Computed values

With PBE+D3(BJ), we obtain for Mo₄SSe₄Te₃ in P3m1, no. 156 (+3% (0001) biaxial strain) a strain normal to the (0001) plane of -1.261 %. Calculations on PtTe in R3̄m, no. 166 (+1% (0001) biaxial strain) with rev-vdW-DF2 yield a strain normal to the (0001) plane of -1.328 %. Calculations on Mo₂S₂SeTe in P3m1, no. 156 (+1.5% (0001) biaxial strain) with PBE+D3(BJ) yield a strain normal to the (0001) plane of -0.567 %. Calculations on TiMoGe₂ in P6̄m2, no. 187 (+1.6% (0001) biaxial strain) with r²SCAN yield a strain normal to the (0001) plane of -1.820 %. With GGA-PBEsol, we obtain for bismuth cobaltite in R3c, no. 161 (+1% (0001) biaxial strain) a strain normal to the (0001) plane of -1.069 %. With PBE+D3(BJ), we obtain for AlBNP in P6̄m2, no. 187 (-2% (0001) biaxial strain) a strain normal to the (0001) plane of -0.107 %. Calculations on α-cobalt in P6₃/mmc, no. 194 (-1.2% (0001) biaxial strain) with GGA-PBEsol yield a strain normal to the (0001) plane of 0.675 %. Calculations on InFe₃O₆ in R3, no. 146 (+1.5% (0001) biaxial strain) with GGA-PBEsol yield a strain normal to the (0001) plane of -1.515 %. Calculations on HfNb4C5 in R-3m (-1.2% biaxial strain in the (0001) plane) with GGA-PBE yield a strain normal to the (0001) plane of 0.797 %. With GGA-PBE, we obtain for Fe₃Co₃S₈ in R3̄m, no. 166 (+1.5% (0001) biaxial strain) a strain normal to the (0001) plane of -1.333 %. Calculations on InAl₂GaO₆ in R3, no. 146 (+3% (0001) biaxial strain) with GGA-PBE yield a strain normal to the (0001) plane of -1.797 %. With GGA-PBEsol, we obtain for Cd5ZnS6 in R3 (-3% biaxial strain in the (0001) plane) a strain normal to the (0001) plane of 2.693 %. Calculations on FePtNi₄ in P3m1, no. 156 (+0.5% (0001) biaxial strain) with GGA-PBEsol yield a strain normal to the (0001) plane of -0.389 %. Calculations on 2H-copper gallium oxide (+0.8% (0001) biaxial strain) with GGA-PBE yield a strain normal to the (0001) plane of -0.323 %. Calculations on HfSSe in P3m1, no. 156 (-3% (0001) biaxial strain) with PBE+D3(BJ) yield a strain normal to the (0001) plane of 1.064 %. With rev-vdW-DF2, we obtain for CdGe₂SiTe₅ in P3m1, no. 156 (-1.6% (0001) biaxial strain) a strain normal to the (0001) plane of 2.905 %.